{"compound": "fluorite PaO2", "method": "DFT (r2SCAN)", "density of states at the Fermi level [per eV per atom]": 0.65}
{"compound": "Ti2AgGa3", "space_group": "Imm2", "method": "DFT (r2SCAN)", "density of states at the Fermi level [per eV per atom]": 0.33}
{"compound": "Co2NbTe3", "space_group": "P2_1/m", "method": "r2SCAN+rVV10", "density of states at the Fermi level [per eV per atom]": 0.27}
{"compound": "WFeRhPt", "space_group": "I-4m2", "method": "DFT (r2SCAN)", "density of states at the Fermi level [per eV per atom]": 0.41}
{"compound": "K3LiAuO4", "space_group": "C2/c", "method": "DFT (r2SCAN)", "density of states at the Fermi level [per eV per atom]": 0.80}
{"compound": "BaEu2PtO5", "space_group": "P-4b2", "method": "DFT (r2SCAN)", "density of states at the Fermi level [per eV per atom]": 0.55}
{"compound": "LaNi8Si3", "space_group": "C2/c", "method": "DFT (r2SCAN)", "density of states at the Fermi level [per eV per atom]": 0.65}
{"compound": "Pt6AlGe", "space_group": "P4/mmm", "method": "DFT (r2SCAN)", "density of states at the Fermi level [per eV per atom]": 0.48}
{"compound": "Ti2Co3", "space_group": "I4/mmm", "method": "DFT (r2SCAN)", "density of states at the Fermi level [per eV per atom]": 0.59}
{"compound": "Y4ScMg3", "space_group": "P4/mmm", "method": "DFT (r2SCAN)", "density of states at the Fermi level [per eV per atom]": 1.10}
{"compound": "NbAl2", "space_group": "Cmmm", "method": "DFT (r2SCAN)", "density of states at the Fermi level [per eV per atom]": 0.42}
{"compound": "Ca2In9Sn", "space_group": "P4/mmm", "method": "DFT (r2SCAN)", "density of states at the Fermi level [per eV per atom]": 0.41}
{"compound": "Ta2NbRh", "space_group": "P4/mmm", "method": "DFT (r2SCAN)", "density of states at the Fermi level [per eV per atom]": 0.82}
{"compound": "BaCuAgSb2", "space_group": "P4/nmm", "method": "r2SCAN+rVV10", "density of states at the Fermi level [per eV per atom]": 0.35}
{"compound": "LaSn4", "space_group": "Imma", "method": "DFT (r2SCAN)", "density of states at the Fermi level [per eV per atom]": 0.41}
{"compound": "Ca2Cu4GaSi3", "space_group": "P-4m2", "method": "DFT (r2SCAN)", "density of states at the Fermi level [per eV per atom]": 0.36}